Calculated properties

At the optB88-vdW//r2SCAN+rVV10 level, WF6 adsorbed on a full inhibitor layer of acetic acid (bound by AcOH + NH2* → C2H3O2* + NH3; 4.3 per nm²) on amorphous Si₃N₄ with 4.3 NH₂ and 4.3 NH per 100 Å² of surface (1.16 nm² supercell) (remark: not checked against measurements; one patch of a glass that a learned potential made; the slab has a lower form) shows a molecular adsorption energy (negative if bound) of -0.56 eV. According to r2SCAN+rVV10, tetrakis(dimethylamido)hafnium adsorbed on a full inhibitor layer of (dimethylamino)dimethyl(octyl)silane (bound by SiMe2(nOct)(NMe2) → SiC12H28N* + ½ H2; 1.3 per nm²) on clean Cu(111) (1.48 nm² supercell) (remark: not checked against measurements) has a molecular adsorption energy (negative if bound) of -0.75 eV. At the rev-vdW-DF2//r2SCAN+rVV10 level, tricarbonyl(trimethylenemethane)ruthenium adsorbed on a full inhibitor layer of trichloro(propyl)silane (bound by Si(nPr)Cl3 → SiC3H7Cl2* + Cl*; 1.7 per nm²) on pristine (100) surface of TiN (1.78 nm² supercell) (remark: not checked against measurements) shows a molecular adsorption energy (negative if bound) of -0.89 eV. At the rev-vdW-DF2//r2SCAN+rVV10 level, HfCl4 adsorbed on a full inhibitor layer of 1,3-diisopropylimidazol-2-ylidene (bound by IiPr → C9H15N2* + ½ H2; 1.3 per nm²), less one molecule per cell, on bare W(110) (1.48 nm² cell) (remark: not checked against measurements) shows a molecular adsorption energy (negative if bound) of -2.89 eV. At the optB88-vdW//r2SCAN+rVV10 level, (cyclopentadienyl)tris(dimethylamido)hafnium adsorbed on a full inhibitor layer of methanesulfonic acid (bound by MeSO3H + OH* → CH3SO3* + H2O; 4.2 per nm²), less one molecule per cell, on a-HfO₂ (6.7 OH/nm²) (1.19 nm² supercell) (remark: not checked against measurements; one patch of a glass that a learned potential made; the reference layer relaxed to a lower form) shows a molecular adsorption energy (negative if bound) of -1.13 eV. At the optB88-vdW//r2SCAN+rVV10 level, (cyclopentadienyl)tris(dimethylamido)hafnium adsorbed on a full inhibitor layer of iodoethane (bound by EtI → C2H4* + I* + ½ H2; 2.5 per nm²), less one molecule per cell, on clean Ru(0001) (1.57 nm² supercell) (remark: not checked against measurements) shows a molecular adsorption energy (negative if bound) of -1.79 eV. At the ωB97M-V//r2SCAN+rVV10 level, ZrCl4 adsorbed on a-SiO₂ (4.1 OH/nm²) (1.45 nm² supercell) (remark: not checked against measurements; one patch of a glass that a learned potential made; the slab has a lower form) shows a molecular adsorption energy (negative if bound) of -1.42 eV. According to r2SCAN+rVV10, MoCl5 adsorbed on a full inhibitor layer of butylamine (bound by BuNH2 → C4H10N* + ½ H2; 5.9 per nm²), less one molecule per cell, on clean Mo(110) (1.54 nm² supercell) (remark: not checked against measurements; it binds more strongly between the inhibitors; the adsorbed precursor is ionized, so this holds only at about one per cell) has a molecular adsorption energy (negative if bound) of -1.99 eV. According to r2SCAN+rVV10, tricarbonyl(trimethylenemethane)ruthenium adsorbed on a full inhibitor layer of 3-hexyne (bound by hexyne → C6H9* + ½ H2; 3.4 per nm²) on bare Co(0001) (1.47 nm² cell) (remark: not checked against measurements) has a molecular adsorption energy (negative if bound) of -0.51 eV. At the rev-vdW-DF2//r2SCAN+rVV10 level, H2 adsorbed on a full inhibitor layer of acetic acid (bound by AcOH + OH* → C2H3O2* + H2O; 4.5 per nm²) on hydroxylated monoclinic ZrO₂(1̄11) facet bearing 4.5 bridging OH groups per square nanometer (1.33 nm² supercell) (remark: r2SCAN+rVV10 missed its lab check on layers' densities and losses) shows a molecular adsorption energy (negative if bound) of -0.19 eV. According to r2SCAN+rVV10, MoF6 adsorbed on AlN(0001) with every outermost Al atom capped, 75% by NH₂ and 25% by NH₃ (1.00 nm² supercell) (remark: not checked against measurements; includes a surface proton's move; the polar slab has an unscreened field) has a molecular adsorption energy (negative if bound) of -1.55 eV. According to ωB97M-V//r2SCAN+rVV10, SiH4 adsorbed on a-Si₂N₂O with mixed termination (1.7 NH₂ + 3.4 OH + 3.4 NH per nm²) (1.18 nm² supercell) (remark: not checked against measurements; one patch of a glass that a learned potential made; the slab has a lower form) has a molecular adsorption energy (negative if bound) of -0.34 eV. According to HSE06-D3(BJ)//r2SCAN+rVV10, tetrakis(dimethylamido)hafnium adsorbed on a full inhibitor layer of (dimethylamino)trimethylsilane (bound by SiMe3(NMe2) + H* → SiC3H9* + C2H7N; 3.4 per nm²) on a-InGaZnO₄ (6.9 OH/nm²) (1.16 nm² supercell) (remark: not checked against measurements; one patch of a glass that a learned potential made; the slab has a lower form) has a molecular adsorption energy (negative if bound) of -0.68 eV. According to rev-vdW-DF2//r2SCAN+rVV10, MoO2Cl2 adsorbed on wz-CoO(0001) with 5.7 bridging OH nm⁻², as a model of the native oxide on cobalt (1.40 nm² supercell) (remark: not checked against measurements; includes a rearrangement of the surface; this method nearly closes the oxide's gap) has a molecular adsorption energy (negative if bound) of -2.64 eV.